Calculated properties

## HCOOH adsorbed on α-cristobalite SiO2(101) with 4.9 Si-CH3 per nm², coverage 0.61 per nm², intact
ωB97M-V//r2SCAN+rVV10 results
remark: not checked against measurements
adsorbate binding energy E$_{b}$ (more negative = stronger binding): -0.47 eV